Within HSE06, lithium calcium cerium telluride (Li2CaCeTe4) (P2/m, No. 10) is found to have a theoretical lowest direct bandgap of 1.42 eV, a theoretical band gap including spin-orbit coupling of 0.75 eV and a theoretical E_g^dir (with SOC) of 1.25 eV. nickel tin selenide (NiSnSe4) (Imma, No. 74) was studied in r2SCAN, where its shortest Ni–Se distance equals 2.42 Å and its shortest Sn–Se distance equals 2.68 Å. Cs2CrSe2S (C2/c) was studied in r2SCAN+rVV10, where its E_above_hull equals 74 meV/atom, its E_coh per atom equals 3.40 eV atom⁻¹ and its theoretical density equals 4.33 g/cm³. Sc2VAl3 (R-3m) was studied in r2SCAN, where its maximum local spin magnetic moment μ_spin within a sphere equals 2.13 μB. Within r2SCAN, Al2CrS4 (Imma) is found to have a mean Bader charge on aluminum atoms of 2.34 e, a mean Bader charge on chromium atoms of 1.26 e and a mean Bader charge on sulfur atoms of -1.49 e. LiBaAgS2 (Cmme) was studied in r2SCAN, where its hole effective mass along a equals 0.50 m_e, its hole effective mass along b equals 0.53 m_e and its hole effective mass along [001] equals 8.3 m_e. Within r2SCAN, In3GaSn (P21/m) is found to have a formation energy from the elements of 0.07 eV atom⁻¹. the W-Ru compound WRu3 (P-6m2, No. 187) was studied in r2SCAN, where its tungsten electric field gradient (V_zz) equals 2.15 ×10²¹ V/m² and its electric field gradient asymmetry η at the tungsten nucleus equals 0.00. Within r2SCAN, barium beryllium uranium nitride (BaBeUN3) (P21/m, No. 11) is found to have a barium electric field gradient (V_zz) of -15.9 ×10²¹ V/m², an electric field gradient asymmetry η at the barium nucleus of 0.50, a Ba quadrupolar coupling constant C_Q (absolute value) of 90.9 MHz, a Ba NQR frequency ν_NQR (highest line) of 47.3 MHz, a beryllium electric field gradient (V_zz) of -0.61 ×10²¹ V/m² and an electric field gradient asymmetry η at the beryllium nucleus of 0.04. indium zirconium fluoride (In3ZrF7) (P1, No. 1) was studied in r2SCAN+rVV10, where its valence band DOS mass equals 1.3 m_e, its valence-band effective DOS at 300 K equals 3.9e+19 per cm³ and its energy separation between the two highest valence bands equals 0.77 eV. C8H11ClCuN2O3S (P-1) was studied in r2SCAN+rVV10, where its volume per atom equals 9.5 Å3/atom. InAsO3 (R3m, No. 160) was studied in r2SCAN, where its electron DOS effective mass equals 0.49 m_e, its conduction band effective density of states N_c at 300 K equals 8.7e+18 per cm³, its E_CB2 − E_CB1 equals 2.16 eV, its m_h equals 2.7 m_e, its valence band DOS mass equals 2.7 m_e and its valence-band effective DOS at 300 K equals 1.1e+20 per cm³. Within r2SCAN, the Eu-Cu-In compound EuCuIn4 (Cmcm, No. 63) is found to have an occupation n_5d per Eu atom of 1.8, an occupied Eu 5d band centre relative to E_F of -2.81 eV, an occupation n_4f per Eu atom of 6.9, an occupied Eu 4f band centre relative to E_F of -0.49 eV, an occupation n_3d per Cu atom of 9.7 and an occupied Cu 3d band centre relative to E_F of -3.56 eV. Within r2SCAN, Ti6CoGa2 (P-62m) is found to have a Ga quadrupolar coupling constant C_Q (absolute value) of 40.5 MHz and a Ga NQR frequency ν_NQR (highest line) of 20.3 MHz. orthorhombic dibarium diphosphate was studied in r2SCAN, where its hole effective mass along a equals 2.6 m_e and its hole effective mass along b equals 2.9 m_e. Within r2SCAN, the Mg-Zr-Ag compound Mg2ZrAg (P4/mmm, No. 123) is found to have a magnesium electric field gradient (V_zz) of -0.60 ×10²¹ V/m², an electric field gradient asymmetry η at the magnesium nucleus of 0.03, a Mg quadrupolar coupling constant C_Q (absolute value) of 2.90 MHz, a Mg NQR frequency ν_NQR (highest line) of 0.870 MHz, a zirconium electric field gradient (V_zz) of -1.04 ×10²¹ V/m² and an electric field gradient asymmetry η at the zirconium nucleus of 0.95.